Calculated properties

Mg7Si4O14(OH)2 [C2] / B3LYP / lattice parameter along the a axis 10.265 angstrom / lattice constant b 11.673 angstrom / c lattice constant 5.697 angstrom / angle between the a and c axes 126.32 degrees